First-principles data

Compound & Symmetry & Case & Theory & Remark & Result \\
\hline
C & Fd$\bar{3}$m & H$_{i}$ & DD-RSH-CAM & not checked against measurements & zero-phonon line (ZPL) for electron capture at q = +1 3.82 eV; relaxation energy E$_{rel}$ (electron capture, initial charge +1) 1.24 eV; average vibrational quantum for electron capture by a centre of charge +1 111 meV; lower-bound Huang-Rhys factor for capture of an electron by the defect with charge +1 11.2; classical energy barrier to non-radiative electron capture by the defect in charge state +1 1.35 eV; luminescence peak if a centre of charge +1 captures an electron radiatively 2.58 eV \\
amorphous Al2O3 with 7.2 OH per nm² & - & reaction Mo(CO)6 → Mo(CO)5* + CO at a full inhibitor layer of trichloro(propyl)silane (bound by Si(nPr)Cl3 + H* → SiC3H7Cl2* + HCl; 2.7 per nm²), less one molecule per cell,, 1.11 nm² cell, gas at 10 Pa & transition-state theory on HSE06-D3(BJ)//r²SCAN+rVV10 & not checked against measurements; an unconfirmed saddle; one patch of a glass that a learned potential made; the slab has a lower form; with estimated vibrations & k$_{B}$ T² d ln k/dT for the reaction from the adsorbed state at 250 °C 1.53 eV; log10 of the first-order rate constant for reaction of the adsorbed species, in s⁻¹, at 250 °C -3.0; log10 of the reverse rate constant in s⁻¹ at 250 °C 6.5; log10 of the reaction probability per surface collision at 250 °C -11.6 \\
a-InGaZnO$_{4}$ (cooling rate 3 K/ps) & - & Zn atom (bonded to 5 O; to 4 O without the defect; 3.97 Å from the defect) at an O vacancy holding one H (charge +1; as H on metal; the missing O was bonded to 1 In, 1 Ga and 2 Zn; nearest metals Zn at 1.7 Å, Zn at 1.8 Å, Ga at 2.1 Å, In at 3.0 Å and Zn at 3.2 Å) & HSE06 on r²SCAN geometries & such values missed their lab check; a learned potential made the glass; includes a lasting rearrangement of the glass & ⁶⁷Zn NQCC (C_Q) -24.4 MHz \\
Co + Mo system (two neutral atoms in free space) & - & lowest electronic state found, head-on collision, by centre-of-mass energy & scalar-relativistic LDA & not checked against measurements & classical turning point at 1 eV 1.519 angstrom; classical turning point at 3 eV 1.468 angstrom; classical turning point at 10 eV 1.357 angstrom; classical turning point at 30 eV 1.203 angstrom; classical turning point at 100 eV 0.994 angstrom; classical turning point at 300 eV 0.795 angstrom \\
CoF⁺ + NH$_{2}$ + 2e⁻ channel in electron ionization of gas-phase CoF(NH$_{2}$) & - & - & r²SCAN-D4//ωB97X-D3(BJ) & not checked against measurements; an electronic state is unsure & E$_{th}$ (thermochemical, 0 K) 12.38 eV \\
ZnO (space group P63mc) doped with 1.2×10²¹ cm⁻³ Si (2.78% of the Zn sublattice) & - & periodic array of neutral dopants, at the undoped r2SCAN lattice, no spin-orbit coupling & LAK on r²SCAN geometries & not checked against measurements & free electrons per dopant 2 \\
gas-phase dissociative ionization e⁻ + BCl2(NMe2) → BCl(NMe2)⁺ + Cl + 2 e⁻ & - & - & B2GP-PLYP-D3(BJ)//ωB97X-D3(BJ) & not checked against measurements & E$_{th}$ (thermochemical, 0 K) 11.43 eV \\
tetragonal TiPbO$_{3}$ & - & Ge$_{Ti}$ & r2SCAN & this charge state isn't settled & d$_{min}$(Ge–O), q = +2 1.80 angstrom; germanium displacement from the lattice site in the +2 charge state 0.10 angstrom; d$_{min}$(Ge–O), q = -2 1.94 angstrom; germanium displacement from the lattice site in the -2 charge state 0.17 angstrom \\
TaN & P$\bar{6}$2m & bound Cl–vacancy pair, with the vacancy on the N site,, Cl next to 5 Ta and 4 N & PBEsol on rescaled r²SCAN geometries & not checked against measurements; the small cell strains the interstitial, raising its energy & vacancy trapping energy of interstitial chlorine neglecting zero-point energy (positive when trapping is favorable) 3.50 eV; energy released when the vacancy captures an interstitial Cl atom (positive if exothermic, with r²SCAN zero-point correction) 3.49 eV \\
amorphous SiO$_{2}$ surface with an OH density of 4.1 nm⁻² & - & reaction O-H* + HfCl4 → O-HfCl3* + HCl at a full inhibitor layer of 2,2,6,6-tetramethyl-3,5-heptanedione (enol) (bound by Hthd + OH* → C11H19O2* + H2O; 1.4 per nm²), 1.45 nm² cell & optB88-vdW//r²SCAN+rVV10 & not checked against measurements; one patch of a glass that a learned potential made; the reference layer relaxed to a lower form; the slab has a lower form & ΔE$_{rxn}$ (separated reactants → adsorbed products) -0.63 eV; reaction energy from the separated reactants to the separated products -0.77 eV \\
beta-Si$_{3}$N$_{4}$ & - & C$_{Si}$-V$_{N}$, charge +3, Cs symmetry, local vibrational mode: the highest of 2, mainly a stretch of N-C & r2SCAN & - & harmonic isotope shift ν(¹³C) − ν(¹²C) for substitution of the defect C atom -31.1 cm⁻¹; harmonic ¹⁴N → ¹⁵N isotope shift for an N atom 1.38 Å from the defect C atom -9.1 cm⁻¹ \\
CF$_{2}$ adsorbed at the bare (010) face of α-MoO$_{3}$ & - & coverage 0.77 per nm², intact & rev-vdW-DF2//r²SCAN+rVV10 & not checked against measurements; electrons probably enter the slab's conduction band, so it's sensitive to the cell and method & binding energy to the surface (negative if bound) -2.17 eV \\
the reaction RhCl(CO)* → RhCl* + CO* on Rh(111) precovered with 7.9 O per nm² & - & 1.01 nm² cell & harmonic transition-state theory on r²SCAN+rVV10//rev-vdW-DF2 & the same calculation in rev-vdW-DF2 missed its lab check on clean surfaces' barriers; the layer rearranges into a higher form than its reference, and a lower one may exist; the barrier may be too high, as the path starts above the reactants' lowest state; the search may have missed a lower arrangement of the layer; the slab's lower magnetic state isn't used & log10 of the forward rate constant in s⁻¹ at 200 °C 1.2; log10 of the forward rate constant in s⁻¹ at 300 °C 3.2; log10 of the forward rate constant in s⁻¹ at 400 °C 4.6; log10 k$_{b}$ (s⁻¹ per site, unit coverages) at 300 °C 6.1 \\
CHC* dissociation into CH* and C* on the Co/Si-terminated CoSi$_{2}$(110) surface & - & - & optB88-vdW//rev-vdW-DF2 & the same calculation in rev-vdW-DF2 missed its lab check & E$_{a}$ from the adsorbed reactant 1.59 eV \\
gaseous TiCl2(OEt) & - & name: dichloro(ethoxo)titanium & ωB97M-V//ωB97X-D3(BJ) & spin-contaminated & anion energy change on optimisation from the neutral molecule's geometry -0.43 eV \\
B/P co-doped amorphous silica (3 B and 2 P per 14 Si, Si$_{28}$B$_{6}$P$_{4}$O$_{75}$ supercell) & - & reaction P=O + NH3 → P(NH2)-OH of one molecule with one P=O bond, at one 1.45 Å bond picked as typical, with the attacked P bonded to O at 1.45, O at 1.57, O at 1.57 and O at 1.60 Å, and the double bond's O to 1 P, at the transition state & r²SCAN+rVV10 & the glass is a bond-switching model & imaginary vibrational frequency with the remaining glass atoms frozen 1336 cm⁻¹; distance from the attacked P to the double bond's O 1.55 Å; P–N distance (attacked atom to the molecule's N) 1.82 angstrom; N–H distance (N from the molecule, H the transferred atom) 1.31 angstrom; distance from the double bond's O to the transferred H 1.23 Å \\